- Ga3As2Sb (P3m1): HSE06 (remark: doubtful: it includes the strain energy of another functional's geometry) formation energy -0.4 eV per atom